Calculated properties

Calculations on BiSbTe3 (P21/m) with r2SCAN meta-GGA yield a calculated bandgap of 0.64 eV.